Computed values

[DFT (PBEsol)] hydroxylated monoclinic HfO2(-111), with 2.3 terminal OH and 2.3 bridging OH per nm², band of the O-H stretch of hydrogen-bonded OH bonded to two Hf (the higher in wavenumber of 2 such; one mode per cell) at the reacting site after the step O-H* + Si2Cl6 → O-Si(SiCl3)Cl2* + HCl (SiCl3 = trichlorosilyl), 1.3 nm² cell (remark: not checked against measurements; the product may have lower forms): infrared intensity (per cell, field normal to the surface) = 61 km/mol
[DFT (PBEsol)] InGaZnO4 (amorphous, surface OH: 6.9 nm⁻²), band of the Ga-O stretch of O bonded to Ga and Hf (mixed with the Hf-O stretch of O bonded to Ga and Hf; one mode per cell) at the reacting site after the step O-H* + HfCl4 → O-HfCl3* + HCl, cell area 1.2 nm² (remark: not checked against measurements; one small patch, and a learned potential made the glass; the product may have lower forms): infrared intensity (per cell, field normal to the surface) = 0.2 km/mol
[DFT (PBEsol)] SiO2 (amorphous, surface OH: 4.1 nm⁻²), band of the Si-O stretch of OH bonded to Si (the 3rd highest in wavenumber of 3 such; 2 modes per cell) at the reacting site after the step O-SiHCl2* + H2O → O-SiHCl(OH)* + HCl (earlier: SiHCl3 binds at O-H and loses Cl as HCl), cell area 1.5 nm² (remark: not checked against measurements; one small patch, and a learned potential made the glass; the product may have lower forms): infrared intensity (per cell, field normal to the surface) = 48 km/mol
[r²SCAN+rVV10] clean adatom-bearing Si(111)-2×2, band of the antisymmetric Si-H stretch of SiH2 bonded to two Si (one mode per cell) at the reacting site after the step Si2H6(g) → Si2H5* + H* (at an adatom and the nearest rest atom (bare Si and bare Si)), cell area 1.5 nm² (remark: not checked against measurements; the product may have lower forms): infrared intensity (per cell, field normal to the surface) = 0.8 km/mol
[rev-vdW-DF2] β-Si3N4(0001) with 6.0 NH2 and 6.0 NH per nm², band of the scissor of NH2 bonded to Si (one mode per cell) at the reacting site before the step N-H* + N-HfCl3* → (N)2HfCl2* + HCl (earlier: HfCl4 binds at N-H and loses Cl as HCl), 1.5 nm² cell (remark: not checked against measurements): infrared intensity (per cell, field normal to the surface) = 18 km/mol
[DFT (PBEsol)] (2×2)-O/Ru(0001), 0.25 ML in hcp hollow sites, band of the bend of CH bonded to two C and Ru (mixed with the C-C stretch of CH bonded to two C and Ru; the highest in wavenumber of 7 such; 2 modes per cell) at the reacting site after the step RuCp2 → Ru(C5H5)* + C5H5*, cell area 1.0 nm² (remark: not checked against measurements; the product may have lower forms): infrared intensity (per cell, field normal to the surface) = 0.1 km/mol
[rev-vdW-DF2] clean Mo(110), band of the symmetric Mo-C stretch of CH bonded to two C and two Mo (mixed with the skeletal bend at CH bonded to two C and two Mo; Mo-C stretch of CH bonded to two C and Mo; one mode per cell) at the reacting site before the step C5H5* + H* → CpH (earlier: CpH dissociates at a bond to H), cell area 1.1 nm² (remark: not checked against measurements): infrared intensity (per cell, field normal to the surface) = 0.2 km/mol
[r²SCAN+rVV10] pristine AlN(10-10), band of the antisymmetric deformation of CH3 bonded to N (mixed with the umbrella of CH3 bonded to N; 17 modes per cell) at the reacting site after the step Hf(NMe2)4 → Hf(NMe2)3* + NMe2*, cell area 0.9 nm² (remark: not checked against measurements; the product may have lower forms): infrared intensity (per cell, field normal to the surface) = 22 km/mol
[DFT (PBEsol)] hydroxylated α-Al2O3(0001) (15.3 bridging OH/nm²), band of the rock of CH2 bonded to C and Zn (one mode per cell) at the reacting site after the step O-SiMe3* + ZnEt2 → O-ZnEt* + SiMe3Et (earlier: SiMe3(NMe2) binds at O-H and loses NMe2 as HNMe2), cell area 1.4 nm² (remark: not checked against measurements; another conformer than in r2SCAN+rVV10; the product may have lower forms; rough, from few k-points): infrared intensity (per cell, summed over both in-plane directions) = 49 km/mol